Formula & Case & Method & Remark & Result \\
\hline
H–Ge(100)(2×1) with one Ge–H bond per dimer atom & N atom (in F2N; bonded to 2 F, and to Ge of the surface) of reacted NF3 (split into F2N (on Ge) and F (on Ge)), 0.78 nm⁻² coverage & HSE06 ΔSCF on r2SCAN+rVV10 geometries & not checked against measurements; other products may be lower; less sure, as electrons probably drifted into a level that the hole pulls down & N 1s BE shift from N with 3 bonded F neighbors in NF$_3$ vapor -7.92 eV \\
w-AlN & Sc–Sc complex (Sc$_{\mathrm{Al}}$–Sc$_{\mathrm{Al}}$), charge 0, atom: N with 2 Al at 1.85 to 1.86 Å and 2 Sc at 2.03 to 2.06 Å, 2.0 Å from the defect & r2SCAN ΔSCF & such values missed their lab check & binding-energy shift of the N 1s photoemission peak from its position in the defect-free material -0.56 eV; initial-state term of ΔE$_B$(N 1s) (defective minus perfect crystal) -0.25 eV; core-hole screening component of the nitrogen 1s XPS chemical shift vs. the defect-free crystal -0.31 eV \\
SiO2 on Si3N4 & N atom (bonded to 2 Si at 1.61 Å with an angle of 122°; 3.3 Å from the defect's centre; 6.4 Å into the amorphous Si3N4 from the other interface) at interstitial Si (charge -2; 5.8 Å into the amorphous Si3N4 from the interface) in a stack & PBEsol ΔSCF on HSE06 geometries & atoms' shifts narrowly missed their lab check; one small model of the interface; includes a wider rearrangement of the stack; a bond of the stack has broken & E$_B$(N 1s, with defect) − E$_B$(N 1s, same atom without defect) -3.08 eV; initial-state term of ΔE$_B$(N 1s) relative to the same atom in the defect-free model -2.57 eV; final-state (screening) contribution to the N 1s binding energy shift relative to the same atom in the defect-free structure -0.51 eV \\
h-BN & Be–H complex (Be$_{\mathrm{B}}$–H$_{\mathrm{i}}$), at the measured lattice, charge 0, atom: N with 1 H at 1.03 Å, 2 B at 1.48 Å and 1 Be at 1.65 Å, 1.0 Å from the defect & PBEsol ΔSCF on r2SCAN geometries & such values missed their lab check & binding-energy shift of the N 1s photoemission peak from its position in the defect-free material 1.18 eV \\
low-cristobalite SiO$_2$ (101) facet carrying trimethylsilyloxy groups at 2.4/nm² and OH at 2.4/nm² & N atom (in a molecule with no bond to the surface; bonded to 2 H and C; accepting an H bond from O) of intact adsorbed BuNH2, 0.61 nm⁻² coverage & r2SCAN ΔSCF on r2SCAN+rVV10 geometries & not checked against measurements; one of several forms of this termination & core-level N 1s binding-energy shift (relative to N bonded to 2 H and C in gaseous BuNH2) -0.63 eV; initial-state part of the N 1s shift (relative to N bonded to 2 H and C in gaseous BuNH2) 0.65 eV; final-state (screening) part of the N 1s shift (relative to N bonded to 2 H and C in gaseous BuNH2) -1.28 eV \\
hydroxylated monoclinic HfO2(-111), with 2.3 terminal OH, 2.3 bridging OH and 2.3 H2O per nm² & N atom (bonded to 2 C and Hf, and to Hf of the surface) of intact adsorbed Hf(NMe2)4, coverage 0.76 per nm² & HSE06 ΔSCF on r2SCAN+rVV10 geometries & not checked against measurements; at best metastable, as a reacted form is lower; a bond of the surface opens & N 1s CLS vs. the N site with one Hf and 2 C as bonded neighbours in gas-phase TDMAHf 0.04 eV \\
hydroxylated monoclinic ZrO2(-111), with 4.5 bridging OH per nm² & N atom (bonded to 2 H and C, and to Zr of the surface; donating an H bond to O) of intact adsorbed (3-aminopropyl)triethoxysilane, coverage 0.75 per nm² & PBEsol ΔSCF on r2SCAN+rVV10 geometries & not checked against measurements; a bond of the surface opens & core-level N 1s binding-energy shift (relative to N bonded to 2 H and C in gaseous APTES) -0.57 eV \\
wurtzite GaN & F–In complex (F$_{\mathrm{N}}$–In$_{\mathrm{Ga}}$), charge +2, atom: N with 3 Ga at 1.92 to 1.96 Å and 1 In at 2.07 Å, 2.1 Å from the defect & HSE06 ΔSCF on r2SCAN geometries & such values missed their lab check & binding-energy shift of the N 1s photoemission peak from its position in the defect-free material 0.77 eV \\
pseudomorphic Al$_{0.25}$Ga$_{0.75}$N/GaN(0001) & N atom (bonded to 3 Ga at 1.91 to 1.95 Å and 1 Al at 1.92 Å; 2.3 Å from the defect's centre; 6.1 Å into the Al0.25Ga0.75N from the interface at the Ga face (0001) of GaN) at interstitial H (charge -1; 4.8 Å into the Al0.25Ga0.75N from the interface at the Ga face (0001) of GaN) in a stack & r2SCAN ΔSCF on HSE06 geometries & atoms' shifts narrowly missed their lab check; one small model of the interface; the alloy is an ordered stand-in; includes this model's interface dipole & ΔBE(N 1s) vs. the interior average of defect-free GaN -0.63 eV \\
β-Si$_3$N$_4$ & Pt incorporated on the Si sublattice, charge -2, atom: N with 2 Si at 1.67 to 1.69 Å and 1 Pt at 2.01 Å, 2.0 Å from the defect & PBEsol ΔSCF on r2SCAN geometries & such values missed their lab check; the ground state's spin is unsure & N 1s BE shift referenced to the same crystallographic site in the pristine host -1.64 eV; N 1s binding energy minus its site-averaged value in the defect-free lattice -1.92 eV \\
hydroxylated anatase TiO2(001), with 4.7 terminal OH per nm² & N atom (bonded to H, C and N; donating an H bond to O) of intact adsorbed 1,2,4-triazole, coverage 0.78 per nm² & HSE06 ΔSCF on r2SCAN+rVV10 geometries & not checked against measurements; the real surface's full reconstruction is left out & core-level N 1s binding-energy shift (relative to N bonded to H, C and N in gaseous triazole) -0.70 eV \\